Calculated properties

crystal	system	theory	remark	result
clean Ru(0001) surface	reaction Hf(NMe2)4 → C8H23HfN4* + H* (by C-H scission; Hf(NMe2)4 = tetrakis(dimethylamido)hafnium) at a full inhibitor layer of benzenethiol (bound by PhSH → C6H5S* + ½ H2; 1.9 per nm²), less one molecule per cell,, A = 1.57 nm² per cell	optB88-vdW//r²SCAN+rVV10	not checked against measurements	E_TS relative to the separated reactants -1.75 eV; activation energy from the adsorbed state 0.47 eV; change in transition-state energy on inhibition, inhibited minus uninhibited, most favourable site on each surface 0.97 eV; reaction energy to the adsorbed products, relative to the separated reactants -2.36 eV
amorphous SiO₂ surface with an OH density of 4.1 nm⁻²	reaction O-[C3H9Si]* + NiCp2 → O-Ni(C5H5)* + [C3H9Si]C5H5 (NiCp2 = bis(cyclopentadienyl)nickel) at a full inhibitor layer of (dimethylamino)trimethylsilane (bound by SiMe3(NMe2) + H* → SiC3H9* + C2H7N; 2.8 per nm²), less one molecule per cell,, A = 1.45 nm² per cell	rev-vdW-DF2//r²SCAN+rVV10	not checked against measurements; a higher saddle may lie on the way; an unconfirmed saddle; one patch of a glass that a learned potential made; the slab has a lower form	E_TS relative to the separated reactants 2.83 eV; activation energy from the adsorbed state 3.47 eV
clean W(110) surface	reaction HfCp2Me2 → Hf(C5H5)2Me* + Me* (HfCp2Me2 = bis(cyclopentadienyl)dimethylhafnium) at a full inhibitor layer of aniline (bound by aniline → C6H6N* + ½ H2; 2.7 per nm²), A = 1.48 nm² per cell	r²SCAN+rVV10	not checked against measurements; from a constrained structure, not a true saddle; its electronic state is in doubt	E_TS relative to the separated reactants 2.58 eV; activation energy from the adsorbed state 3.43 eV
clean Cu(111) surface	reaction C4H7O2* + H2O → nPrCOOH + OH* at a full inhibitor layer of butanoic acid (bound by nPrCOOH → C4H7O2* + ½ H2; 6.1 per nm²), A = 1.48 nm² per cell	optB88-vdW//r²SCAN+rVV10	r2SCAN+rVV10 missed its lab check on layers' densities and losses; a higher saddle may lie on the way; a lower path may exist	E_TS relative to the separated reactants 0.49 eV
amorphous HfO2 with 6.7 OH per nm²	reaction MoCl5 → MoCl4* + Cl* at a full inhibitor layer of trimethoxy(propyl)silane (bound by Si(nPr)(OMe)3 + H* → SiC5H13O2* + CH4O; 2.5 per nm²), 1.19 nm² cell	optB88-vdW//r²SCAN+rVV10	not checked against measurements; from a constrained structure, not a true saddle; one patch of a glass that a learned potential made	E_TS relative to the separated reactants 0.87 eV; activation energy from the adsorbed state 1.70 eV; change in transition-state energy on inhibition, inhibited minus uninhibited, most favourable site on each surface 3.23 eV
clean (100)-oriented TiN surface	reaction RuO4 → RuO3* + O* at a full inhibitor layer of acetic acid (bound by AcOH → C2H3O2* + ½ H2; 5.6 per nm²), less one molecule per cell,, A = 1.78 nm² per cell	rev-vdW-DF2//r²SCAN+rVV10	not checked against measurements; an unconfirmed saddle; its electronic state is in doubt	E_TS relative to the separated reactants -3.59 eV; activation energy from the adsorbed state 0.70 eV; change in transition-state energy on inhibition, inhibited minus uninhibited, most favourable site on each surface 2.03 eV